First-principles data

When Hf4 Nb1 [P-3m1] (at 2 gigapascals) is calculated with PBE, the DOS within ~0.2 eV of EF is 0.864 states/eV per atom. When a 2D slab of Cl4 Cu1 Fe1 (in-plane εxx = εyy = +1%) is calculated with PBEsol, the DOS within ~0.2 eV of EF is 0.529 states/eV per atom, the spin polarisation near the Fermi level is -94.34 %, the max. atomic spin moment ms is 3.620 μB, the strain energy per atom is 0.528 meV atom⁻¹ and the average in-plane stress σ2D (+ tensile, − compressive) is 0.459 N/m. We ran MS2 on barium iron tantalate [P4/mmm] (remark: not the ground state) and found that its DOS within ~0.2 eV of EF is 0.170 states/eV per atom, its spin polarisation near the Fermi level is -68.33 % and its max. atomic spin moment ms is 3.892 μB. When Hf1 S4 Sn1 [R-3m] is calculated with LDA, the DOS within ~0.2 eV of EF is 0.569 states/eV per atom. When Rh1 Ru1 [C2] (at 8 gigapascals) is calculated with LAK, the DOS within ~0.2 eV of EF is 0.889 states/eV per atom. When a 2D slab of C1 Nb2 S2 (uniaxial Δa/a0 = +1%, with a the shortest lattice vector) is calculated with PBE, the DOS within ~0.2 eV of EF is 0.280 states/eV per atom. When As1 Nb6 Si1 [Pm-3] is calculated with revPBE, the DOS within ~0.2 eV of EF is 0.975 states/eV per atom. When Co1 Ni1 Pd1 Pt1 [P4mm] is calculated with WC, the DOS within ~0.2 eV of EF is 1.175 states/eV per atom, the mean magnitude of the group velocity on the Fermi surface is 3.211 10⁵ m/s, the spin polarisation near the Fermi level is -62.84 % and the max. atomic spin moment ms is 1.976 μB. When Fe1 S4 Ta1 [P-6m2] (+1.5% biaxial strain parallel to (0001)) is calculated with PBE+D3(BJ), the DOS within ~0.2 eV of EF is 0.655 states/eV per atom, the spin polarisation near the Fermi level is -17.71 %, the max. atomic spin moment ms is 1.554 μB, the strain energy per atom is 4.954 meV atom⁻¹ and the mean in-plane stress σ∥ (positive = tensile) is 3.053 GPa. We ran RPBE on cubic zirconium nitride and found that its DOS within ~0.2 eV of EF is 0.348 states/eV per atom and its mean magnitude of the group velocity on the Fermi surface is 9.840 10⁵ m/s. When ordered Li3Cd0.5Zn0.5 [R-3m] ((0001) in-plane biaxial strain of -3.6%, no out-of-plane cell relaxation) is calculated with PBE, the DOS within ~0.2 eV of EF is 0.417 states/eV per atom. We ran r2SCAN on Bi1 K2 Nb1 O6 [Pmm2] and found that its DOS within ~0.2 eV of EF is 0.192 states/eV per atom. When Be1 C1 Sn1 Te1 [I212121] (at 3 gigapascals) is calculated with PBEsol (remark: doubtful), the DOS within ~0.2 eV of EF is 0.182 states/eV per atom. We ran PW91 on Ge1 Sb1 Sc1 Te4 [R3m] (remark: doubtful) and found that its DOS within ~0.2 eV of EF is 0.071 states/eV per atom. We ran LDA on Cr1 Re2 [P-3m1] (-2.4% biaxial strain parallel to (10-10)) and found that its DOS within ~0.2 eV of EF is 1.106 states/eV per atom, its strain energy per atom is 29.00 meV atom⁻¹ and its mean in-plane stress σ∥ (positive = tensile) is -14.82 GPa. When HfZrN2 [P-6m2] (on the lattice of HfNbN2) is calculated with LDA, the DOS within ~0.2 eV of EF is 0.284 states/eV per atom and the mean magnitude of the group velocity on the Fermi surface is 5.152 10⁵ m/s.